Calculated properties

Calculations on antisite S on the In sublattice in chalcopyrite silver indium sulfide with r2SCAN with HSE06 band edges yield a zero-phonon line energy E_ZPL for capture of a hole by the defect with charge -1 of 0.91 eV, a lattice relaxation energy for hole capture by the -1 charge state of 0.20 eV, an average phonon energy for hole capture in charge state -1 of 23 meV, a lower limit on the Huang–Rhys factor for hole capture by a center of charge -1 of 8.6, a classical barrier ΔE_b for non-radiative hole capture in the -1 charge state of 0.65 eV and a peak emission energy E_em for hole capture at charge -1 (if radiative) of 0.71 eV.
With r2SCAN meta-GGA, we obtain for the (101) surface of marcasite-type RuAs2 (space group Pnnm) (ending in As over Ru) an E_surf of 1.39 J m-2.
With r2SCAN with HSE06 band edges, we obtain for Sr on Mg's site in SrMg2S3 (space group P-3m1) a number of unpaired electrons in the +1 charge state of 1 and a number of unpaired electrons in the 0 charge state of 0.00.
With r2SCAN meta-GGA, we obtain for paired Co-on-Ga and Ga-on-Co antisites in Mn₂CoGa (space group Imm2, no. 44) (charge: 0) a swap energy ΔE_swap for two nearby atoms of 0.51 eV.
With r2SCAN with HSE06 band edges, we obtain for antisite Ti on the In sublattice in indium titanate (In₂TiO₅) (space group Pnma, no. 62) (on the 4c site with fractional coordinates (0.17, 0.25, 0.74)) (remark: further charges may be stable) a (+1/0) defect level above the top of the valence band of 3.06 eV and a (+1/0) defect level below the bottom of the conduction band of 0.63 eV.
Calculations on Cᵢ diffusion in θ-alumina (q = -2) with HSE06 hybrid DFT yield a migration barrier E_m in the [0 1 0] direction of 1.46 eV.
With r2SCAN with HSE06 band edges, we obtain for a vanadium interstitial in brannerite-type zinc metavanadate (space group C2/m, no. 12) (remark: further charges may be stable) a luminescence band width at 300 K for capture of a hole by the defect with charge +3 of 0.54 eV.
Calculations on a vacancy on the Sr sublattice in BaSr₄Au₂O₈ (space group I4/mmm, no. 139) (in the growth environment that most promotes this defect) with r2SCAN with HSE06 band edges (remark: further charges may be stable) yield a formation energy (charge -1, Fermi level at VBM) of 3.80 eV and a formation energy (charge -2, Fermi level at VBM) of 4.75 eV.